* Z-phase NbCrN: HSE06 calculated band gap E$_g$ 0.0 eV
* Tl$_2$MnGeCl$_6$ in R$\bar{3}$: HISS (remark: not the ground state) calculated band gap E$_g$ 3.5 eV
* PdPbF$_6$ in R$\bar{3}$m: evGW0@r2SCAN calculated band gap E$_g$ 5.1 eV
* MnPd$_4$Al$_5$ (110) surface in P4/mmm, 4.3 Å film: HSE06 calculated band gap E$_g$ 0.0 eV
* TaRh$_2$ (010) surface in Cmcm, 11.9 Å film: HSE06 calculated band gap E$_g$ 0.0 eV
* HfCo6Zn5, (010) film, about 12 Å thick ({110} on the underlying cubic axes): WC calculated band gap E$_g$ 0.0 eV
* TaVWSi6 in Fmm2, (010) surface, 11.9 Å film: HSE06 calculated band gap E$_g$ 0.0 eV
* ordered BaZn$_{0.5}$Hg$_{1.5}$AlGe in C2: r2SCAN calculated band gap E$_g$ 0.0 eV
* Hf$_2$TiMoN$_2$ (010) surface in Amm2, 7.5 Å film: TM calculated band gap E$_g$ 0.0 eV
* PdPtGe (11$\bar{2}$0) surface in P3m1, 4.1 Å film: HSE06 calculated band gap E$_g$ 0.0 eV
* lanthanum monoxide (LaO) in I$\bar{4}$3m: HSEsol calculated band gap E$_g$ 0.0 eV; vs experiment: LaO (NaCl type, Fm-3m): band gap 0 eV (metallic, no gap)
* Ca$_2$ZnNSb in P4/mmm: sX-LDA calculated band gap E$_g$ 0.0 eV
* Sr$_2$MgBi$_2$ (100) surface in Cmc2$_1$, 4.9 Å film: HSE06 calculated band gap E$_g$ 0.8 eV
* Sc$_3$Se, film with its surfaces parallel to the (001) planes, about 8 Å thick: AM05 calculated band gap E$_g$ 0.0 eV
* Y$_3$Se$_2$ (11$\bar{2}$0) surface in R$\bar{3}$m, 5.8 Å film: PBEsol calculated band gap E$_g$ 0.0 eV
* CdCoOS in P4/nmm: HISS calculated band gap E$_g$ 0.0 eV